DFT results

- Hf2Ti4NbN7 [#107], Zr_{Ti} (site 4 of 4), 25% Zr: TM density of states within about 0.4 eV of the Fermi level 0.410 states/eV per atom
- Pt5Ag3 [#65], Li_{Ag} (next to 2 Ag and 10 Pt), 8.33% Li: r²SCAN lattice constant a 7.834 Å, lattice constant b 8.134 Å, lattice constant c 3.954 Å, mean distance from the doped site to its 12 nearest neighbours 2.772 Å, change in volume per atom -0.829 %
- TiMoCN [#164], Nb_{Ti} (next to 6 N), 1 in 8: r²SCAN substitution energy 1.22 eV
- Ge2Bi2STe4 [#160], Bi_{Ge}^{0} (next to 3 S), 36-atom cell, from the pure elements: r²SCAN (remark: doubtful: it includes the strain energy of another functional's geometry) formation energy -0.22 eV